Calculated properties

Formula; System; Method; IP [eV]
SnO2; (001) film, about 8 Å thick; RPBE; 6.2